CH₃NH₃AsO₂·H₂O in P2₁, No. 4
functional: r²SCAN+rVV10
remark: without LO-TO splitting
highest phonon wavenumber at q = 0 (without LO–TO splitting): 3372 cm⁻¹

Cr₂ScAgO₈ in I-4m2, No. 119, valence-band holes
functional: HSE06+SOC
thermopower S with 1e+18 carriers/cm³ at room temperature: 611 uV/K
thermopower S with 1e+19 carriers/cm³ at room temperature: 413 uV/K
thermopower S with 1e+20 carriers/cm³ at room temperature: 223 uV/K
thermopower S with 1e+21 carriers/cm³ at room temperature: 76 uV/K